1. TiV3In2C2 (P3m1), neutral V vacancy (site 1 of 3), 32-atom cell, from the pure elements: r2SCAN E_form 3.04 eV
2. MgSc2In (Cmcm, orthorhombic), neutral antisite scandium on the indium sublattice, 32-site supercell, all Δμ = 0 relative to the elemental phases: r2SCAN E_form 2.11 eV
3. Cd6S4SeTe (P3m1, trigonal), neutral cadmium vacancy (site 4 of 6), 36-site supercell, all Δμ = 0 relative to the elemental phases: PBEsol E_form 3.05 eV
4. PbCdS2 (P1), neutral Pb vacancy (site 3 of 3), 24-atom cell, from the pure elements: TM (remark: doubtful: it includes the strain energy of another functional's geometry) E_form 2.45 eV
5. ScRhNi4 (F-43m, cubic), neutral antisite scandium on the rhodium sublattice, 24-site supercell, all Δμ = 0 relative to the elemental phases: SCAN+rVV10 (remark: doubtful: it includes the strain energy of another functional's geometry) E_form -1.76 eV
6. La2Ni4GaSi3 (P-4m2, tetragonal), neutral antisite gallium on the silicon sublattice (4-fold site), 30-site supercell, all Δμ = 0 relative to the elemental phases: LDA (remark: doubtful: it includes the strain energy of another functional's geometry) E_form 0.27 eV
7. LiZrRhPb (F-43m, cubic), neutral zirconium vacancy, 32-site supercell, all Δμ = 0 relative to the elemental phases: r2SCAN E_form 1.86 eV
8. InGa3Al2Sb6 (C2, monoclinic), neutral antisite gallium on the aluminum sublattice (site 2 of 2), 36-site supercell, all Δμ = 0 relative to the elemental phases: r2SCAN+SOC (remark: doubtful: it includes the strain energy of another functional's geometry) E_form 0.08 eV
9. La3GaO (P4/mmm), neutral H interstitial, 25-atom cell, from the pure elements: MACE-MPA-0 (machine-learned potential) (remark: doubtful: it relaxed to a cell whose proportions differ from the given one's by over 8%) E_form -0.63 eV
10. ordered Sn0.5Ge0.5Te (C2, monoclinic), neutral tin vacancy (site 3 of 3), 36-site supercell, all Δμ = 0 relative to the elemental phases: optB88-vdW (remark: doubtful: it includes the strain energy of another functional's geometry) E_form 0.99 eV
11. TaW3S7Te (P1, triclinic), neutral sulfur vacancy (site 4 of 7), 24-site supercell, all Δμ = 0 relative to the elemental phases: vdW-DF3-opt2 (remark: doubtful: it includes the strain energy of another functional's geometry) E_form 3.38 eV
12. Tl2VF6 (Fm-3m, cubic), neutral antisite thallium on the vanadium sublattice, 36-site supercell, all Δμ = 0 relative to the elemental phases: r2SCAN+rVV10 (remark: doubtful: the reference from which the result counts may be unsound) E_form 5.65 eV
13. SnGeSeTe (Pm), neutral Te-on-Sn antisite, 32-atom cell, from the pure elements: HSE06 (remark: doubtful: it includes the strain energy of another functional's geometry) E_form 1.78 eV
14. TiGe3O8 (P2/m, monoclinic), neutral titanium vacancy, 48-site supercell, all Δμ = 0 relative to the elemental phases: r2SCAN+D3(BJ) E_form 16.23 eV
15. Zr5P2S4 (R-3m), neutral Zr vacancy (site 3 of 3), 33-atom cell, from the pure elements: MACE-MPA-0 (machine-learned potential) (remark: doubtful: it includes the strain energy of another functional's geometry) E_form 4.66 eV
16. Mo9NiSi6 (C2, monoclinic), neutral antisite silicon on the molybdenum sublattice (15-fold site), 32-site supercell, all Δμ = 0 relative to the elemental phases: MACE-MPA-0 (machine-learned potential) E_form 1.18 eV
17. Zr3RhCu2Al3 (P31m), neutral Zr vacancy, 27-atom cell, from the pure elements: r2SCAN+D3(BJ)-ATM E_form 4.08 eV
18. BaPdSn3 (I4mm, tetragonal), neutral antisite palladium on the tin sublattice (8-fold site), 25-site supercell, all Δμ = 0 relative to the elemental phases: r2SCAN E_form 0.53 eV
19. HfCo5 (F-43m), neutral Hf vacancy, 24-atom cell, Co-rich: HSE06 (remark: doubtful: it includes the strain energy of another functional's geometry) E_form 0.89 eV
20. Sr2CuP2O8 (C2/m), neutral O interstitial, 26-atom cell, from the pure elements: r2SCAN+D3(BJ) (remark: not the ground state; doubtful: it includes the strain energy of another functional's geometry) E_form 1.66 eV
21. TaW4S9Te (R3m), neutral Te-on-W antisite (site 1 of 4), 45-atom cell, from the pure elements: optB88-vdW (remark: doubtful: it includes the strain energy of another functional's geometry) E_form 6.28 eV
22. La4AgGa (P4/mcc, tetragonal), neutral antisite gallium on the lanthanum sublattice, 24-site supercell, all Δμ = 0 relative to the elemental phases: PBEsol E_form -0.07 eV
23. Sc2Zr2Ag (I4/mmm, tetragonal), neutral antisite scandium on the zirconium sublattice, 25-site supercell, all Δμ = 0 relative to the elemental phases: PBEsol E_form 0.07 eV
24. ordered Hf0.25Zr0.75Zn2 (P3m1, trigonal), neutral zinc vacancy (site 2 of 4), 36-site supercell, all Δμ = 0 relative to the elemental phases: HSE06 (remark: doubtful: it includes the strain energy of another functional's geometry) E_form 1.96 eV
25. TiTaPt2Al4 (Pmm2, orthorhombic), neutral aluminum vacancy (site 3 of 4), 32-site supercell, all Δμ = 0 relative to the elemental phases: PBEsol E_form 2.23 eV
26. Be17Hf2 (R-3m, rhombohedral), neutral hafnium vacancy, Be-rich environment, 38 atoms per supercell: optB86b-vdW (remark: doubtful: it includes the strain energy of another functional's geometry) E_form 2.41 eV
27. Pt2BiTe3 (P-3m1, trigonal), neutral tellurium vacancy, 36-site supercell, all Δμ = 0 relative to the elemental phases: r2SCAN E_form 1.86 eV
28. ordered Ta0.5Nb0.5Ru2Co (Pmm2, orthorhombic), neutral ruthenium vacancy (site 3 of 4), 32-site supercell, all Δμ = 0 relative to the elemental phases: PET-OMat-S (machine-learned potential) E_form 2.04 eV
29. CsRb3Cu2As2 (Pm), neutral Rb vacancy (next to 4 As, 2 Cs, 4 Cu and 5 Rb), 32-atom cell, from the pure elements: r2SCAN E_form 1.05 eV
30. Sc3Ir2Ga3 (P31m, trigonal), neutral iridium self-interstitial, 24-site supercell, all Δμ = 0 relative to the elemental phases: PET-OMAD-S (machine-learned potential) E_form -1.52 eV
31. Hf2Pt9Ga (P4/mmm, tetragonal), neutral platinum vacancy (site 1 of 4), 24-site supercell, all Δμ = 0 relative to the elemental phases: HSE06 (remark: doubtful: it includes the strain energy of another functional's geometry) E_form 1.64 eV
32. Pd3AgZn (C2/m, monoclinic), neutral antisite silver on the zinc sublattice, 30-site supercell, all Δμ = 0 relative to the elemental phases: r2SCAN+D3(BJ) E_form 1.48 eV